DFT results

We ran PET-MAD-S 1.6 (machine-learned potential) on Al₂GaP₂Sb in Cm, No. 8 (remark: without LO-TO splitting) and found that its top zone-centre optical mode is 428 1/cm.

When Ga₂PTi₃Zr₃ in P-62m, No. 189 is calculated with r2SCAN+SOC, the density of electronic states g(E) within roughly 0.2 eV on either side of the Fermi level is 0.657 states/eV per atom.